First-principles data

- F$_4$O$_4$Si$_3$ (space group I-42d): DFT-r2SCAN formation energy -3.16 eV/atom
- HfWO$_4$ (hafnium tungsten oxide) (space group P2$_1$/c): DFT-r2SCAN formation energy -2.78 eV/atom
- MgMnF$_6$ (magnesium manganese fluoride) (space group R-3): DFT-r2SCAN formation energy -3.13 eV/atom
- Ta$_5$Ni$_2$Ge$_3$ (tantalum nickel germanide) (space group C2/m): DFT-r2SCAN formation energy -0.26 eV/atom
- BaHMgN (space group R-3m): DFT-r2SCAN formation energy -0.60 eV/atom
- hexagonal BiNa$_3$ (space group P6$_3$/mmc): DFT-PBE formation energy -0.39 eV/atom; vs experiment: formation enthalpy = -190.5 kJ/mol
- MnNb3S6 (space group P6322): DFT-PBE formation energy -1.10 eV/atom
- Mg2C (space group Fm-3m): DFT-r2SCAN formation energy 0.16 eV/atom
- BaRu$_2$Sb$_2$ (barium ruthenium antimonide) (space group I4/mmm): DFT-PBE formation energy -0.42 eV/atom
- AgBiMn$_2$O$_6$ (silver bismuth manganese oxide) (space group Imma): DFT-PBE formation energy -1.21 eV/atom
- TlBi$_2$CuTe$_4$ (thallium bismuth copper telluride) (space group Cmc2$_1$): r2SCAN+rVV10 formation energy -0.22 eV/atom
- Cs$_5$AuAs$_2$ (cesium gold arsenide) (space group R-3m): r2SCAN+rVV10 formation energy -0.57 eV/atom
- Cs$_2$La$_2$CoS$_5$ (cesium lanthanum cobalt sulfide) (space group Cmcm): r2SCAN+rVV10 formation energy -1.83 eV/atom
- Cs$_2$CoO$_3$ (cesium cobalt oxide) (space group C2/m): r2SCAN+U formation energy -1.36 eV/atom
- intermetallic K$_4$Au$_3$ (space group I-43d): DFT-PBE formation energy -0.26 eV/atom
- Rb$_2$ZnCo$_2$S$_4$ (rubidium zinc cobalt sulfide) (space group P4$_2$/nnm): DFT-r2SCAN formation energy -0.90 eV/atom
- Eu2Ir9B6 (space group P6/mmm): DFT-r2SCAN formation energy -0.56 eV/atom
- HLuOS (space group C2/m): r2SCAN+rVV10 formation energy -2.18 eV/atom
- Y$_2$MnFe$_3$S$_6$ (yttrium manganese iron sulfide) (space group C2/m): DFT-r2SCAN formation energy -1.17 eV/atom
- cotunnite Cl$_2$Pb (space group Pnma): DFT-PBE formation energy -1.20 eV/atom; vs experiment: formation enthalpy = -85.9 kcal/mol (single crystal, 298 K, emf)
- AgCuS (silver copper sulfide) (space group Cmcm): DFT-PBE formation energy -0.11 eV/atom
- Lu$_2$Hf$_5$O$_{13}$ (lutetium hafnium oxide) (space group P1): DFT-HSE06 formation energy -3.65 eV/atom
- TiNi$_2$ZnSb$_2$ (titanium nickel zinc antimonide) (space group R3m): DFT-r2SCAN formation energy -0.46 eV/atom
- Eu$_2$NO$_3$P (space group P-3m1): r2SCAN+rVV10 formation energy -2.46 eV/atom